DFT results

According to r2SCAN meta-GGA, an O atom (bonded to 3 In; 3.82 Å from the defect) at an O vacancy with one H 4.0 Å away (charge -1; as H on metal; the missing O was bonded to 2 In and 2 Zn; the metals nearest to the vacant site are In at 1.3 Å, In at 1.7 Å, In at 2.8 Å, Zn at 3.8 Å and Ga at 3.8 Å) in amorphous oxide with a metal composition of In:Ga:Zn = 3:1:2 (remark: not checked against measurements; a learned potential made the glass; metals trap two of the electrons, and in HSE06 such forms are almost never as stable as charge +1; without the cell's charged background, about 0.2 eV higher per unit of positive charge; with the core hole its sign may differ) has an initial-state O 1s core-level shift (CLS) from the mean O binding energy in the defect-free film of -0.17 eV and an O 1s binding energy shift without final-state effects, relative to the same atom in the absence of the defect of 0.08 eV.
According to rev-vdW-DF2, the surface reaction CH₃NC(CH₃)NCH_ads → CH₃NC(CH₃)NC_ads + H_ads on single-crystal Co(0001) (remark: not checked against measurements) has a ΔE_r (each adsorbed species calculated separately) of -0.18 eV.
According to r²SCAN ΔSCF on r²SCAN+rVV10 geometries, an I atom (bonded to Ti) of intact adsorbed TiI4 on bare (100)-oriented silicon surface with asymmetric dimers in a primitive (2×2) pattern (adsorption density 0.85 nm⁻²) (remark: its lab check passed, but had no case like this; at best metastable, as a reacted form is lower; a charge-transfer final state, so the main line may lie higher) has a BE(I 3d5/2) relative to E_vac of the surface prior to adsorption (single-line experimental calibration) of 624.18 eV.
At the BEEF-vdW on rev-vdW-DF2 geometries level, an ordered monolayer of the alkyne C8H6 (R-C≡CH → RCC* + ½ H2, R = phenyl) on adsorbate-free RuAl(110) (3.19 molecules/nm², 2 per cell) (remark: not checked against measurements; r2SCAN+rVV10's magnetism here may be an artefact) shows a reaction energy per molecule relative to the uncoated surface and gas-phase molecules (negative = favorable) of -1.98 eV and a work function of the bare surface of 4.91 eV.
According to rev-vdW-DF2, SiH₂I₂* → SiH₂I* + I* on Cl-precovered Ni/Si-terminated NiSi(111) (6.9 Cl/nm²) (slab area 1.16 × 10⁻¹⁴ cm² per cell) (remark: the barrier may be too low, as DFT didn't follow the whole path) has an I-Si bond length in the transition state (breaking bond) of 3.28 angstrom, a ν‡ (magnitude of the imaginary frequency, fixed slab) of 85 1/cm, a net Bader charge of the adsorbate at the transition state of 0.01 e and a zero-point vibrational energy correction to the forward reaction barrier of -0.04 eV.
According to r²SCAN+rVV10, the reaction CBr4(g) → CBr3* + Br* (dissociative adsorption; CBr3 goes to the P atom and Br to the In atom) at two bonded surface atoms (bare In and bare P) on bare InP(111)A(2×2) slab (slab model with a 1.80 nm² lateral cell) has a ZPE correction to the activation barrier, relative to the adsorbed state of -0.03 eV, a zero-point correction to E_TS, with the separated reactants as the zero of energy of -0.02 eV, a ZPE contribution to the adsorption energy of the precursor state before reaction of 0.01 eV and a ZPE correction to the reaction energy, separated reactants → product of 0.00 eV.
According to LAK on r²SCAN geometries, an O atom (bonded to 1 In and 2 Ga; to 2 In and 2 Ga without the defect; 3.76 Å from the defect) at interstitial H (charge -1; as a hydroxyl; nearest metals Ga at 2.5 Å, In at 2.6 Å, In at 2.6 Å, Ga at 2.6 Å and In at 3.1 Å) in amorphous oxide with a metal composition of In:Ga:Zn = 3:1:1 (remark: such values missed their lab check; a learned potential made the glass; metals trap two of the electrons, and in HSE06 such forms are almost never as stable as charge +1) has a ¹⁷O quadrupolar coupling constant C_Q of 4.85 MHz.
At the r²SCAN+rVV10 level, the reaction Ge-Se + HCl → Ge-Cl + H-Se of one molecule with one Ge-Se bond in GeSe₂ in the amorphous state (for one 2.5 Å Ge–Se bond chosen for its low-energy transition state, attacked Ge coordinated by 3 Se, leaving Se by 2 Ge, Ge–Se–Ge angle 93°) (remark: this method missed its lab check on reaction energies; a learned potential made the glass) shows a product-state energy with the free molecule plus empty glass as the zero of energy (negative = more stable) of -0.04 eV.